r2SCAN on HSE06 geometries gives the vacancy–C complex (VN–CB) in c-boron nitride (charge +1, spin 1/2, about C3v symmetry, nucleus: B with 4 N at 1.56 Å, 3.7 Å from the atom with the most spin, mean of 3 alike) (remark: in a test radical the isotropic part was over 25% off the all-electron value) an isotropic ¹¹B hyperfine coupling a of 3.51 MHz and an axial ¹¹B hyperfine coupling b (A∥ = a + 2b) of 0.62 MHz.